According to RPBE//rev-vdW-DF2, loss of one H atom from adsorbed CH$_{3}$CH$_{2}$C to the surface, forming CH$_{3}$CHC* and H*, on Si-terminated TiSi$_{2}$ (C54) (111) (remark: not checked against measurements) has a reaction energy relative to isolated adsorbed species, without coadsorbate interactions of 0.20 eV.
According to RPBE//rev-vdW-DF2, the reaction Ni(CH3CH(CH2)CH3)(tmeda)Cl* → Ni(tmeda)Cl* + CH3CH(CH2)CH3* on Al/Ni-terminated NiAl(110) (tmeda: tetramethylethylenediamine) (remark: this method puts whole depositions too far uphill) has a reaction energy relative to isolated adsorbed species, without coadsorbate interactions of -0.38 eV.
According to optB88-vdW//rev-vdW-DF2, the dissociation of adsorbed BHCl into adsorbed BCl and H on Ni(111) (remark: not checked against measurements) has a reaction energy relative to isolated adsorbed species, without coadsorbate interactions of -0.40 eV.
According to RPBE//rev-vdW-DF2, breakdown of CHCHCHCHCH already adsorbed on N/Ti-terminated TiN(100) into CHCHCHCH* and CH* (remark: not checked against measurements) has a reaction energy relative to isolated adsorbed species, without coadsorbate interactions of 1.10 eV.
According to optB88-vdW//rev-vdW-DF2, O$_{2}$* → 2 O* on Cl-precovered Rh(111) (4.0 Cl/nm²) (1.01 nm² cell) (remark: not checked against measurements) has a reaction energy relative to isolated adsorbed species, without coadsorbate interactions of -2.21 eV.
At the rev-vdW-DF2 level, the reaction Al(Me-amd)Cl* → Al(Me-amd)* + Cl* on Al-terminated RuAl(100) (Me-amd: N,N'-dimethylacetamidinate) (remark: this method puts whole depositions too far uphill) shows a reaction energy relative to isolated adsorbed species, without coadsorbate interactions of 0.21 eV.
According to optB88-vdW//rev-vdW-DF2, the reaction Al(CH3CH(CH2)CH3)3Cl* → Al(CH3CH(CH2)CH3)2Cl* + CH3CH(CH2)CH3* on Al-terminated γ-TiAl(110) (remark: this method puts whole depositions too far uphill) has a reaction energy relative to isolated adsorbed species, without coadsorbate interactions of -0.15 eV.
At the r2SCAN+rVV10//rev-vdW-DF2 level, the reaction TiHCl$_{3}$* + H* → TiCl$_{3}$* + H$_{2}$* on Al-terminated Al$_{3}$Ti(110) (remark: this method puts whole depositions too far uphill; may include the slab's own magnetism) shows a reaction energy relative to isolated adsorbed species, without coadsorbate interactions of 0.62 eV.
At the RPBE//r2SCAN+rVV10 level, the ligand transfer F* + SiCl4 → Cl* + SiFCl3, which hands Cl to a top Ga atom (originally bonded to 3 F and 2 O; already with 2 Cl in place of as many F) on fluorinated β-Ga2O3(010), with 11.6 F per nm² (1.37 nm² cell) (remark: not checked against measurements; other bonds change too; the surface is metastable, as it has a lower form) shows a ΔE (separated reactants → separated products) of -0.16 eV, a reaction energy from the separated reactants to the adsorbed products, before desorption of 0.03 eV and an energy change on desorption of the gaseous product of -0.19 eV.
According to rev-vdW-DF2, the elementary step AlBr$_{2}$I* + * → AlBr$_{2}$* + I* on Al$_{3}$Ta(110) with Al termination (remark: this method puts whole depositions too far uphill) has a reaction energy relative to isolated adsorbed species, without coadsorbate interactions of 0.30 eV.
According to r2SCAN+rVV10//rev-vdW-DF2, the reaction TiCpCl3* → Ti(cyclo[CCHCHCHCH])Cl3* + H* on Si-terminated TiSi(210) (axes b < c < a) (remark: this method puts whole depositions too far uphill; a bond is so stretched that an adsorbate may be little more than its pieces) has a reaction energy relative to isolated adsorbed species, without coadsorbate interactions of -0.22 eV.
At the r2SCAN+rVV10//rev-vdW-DF2 level, the dissociation of adsorbed Cu(C$_{2}$H$_{5}$) into adsorbed Cu(C$_{2}$H$_{4}$) and H on Cu(111) (remark: this method puts whole depositions too far uphill) shows a reaction energy relative to isolated adsorbed species, without coadsorbate interactions of -0.29 eV.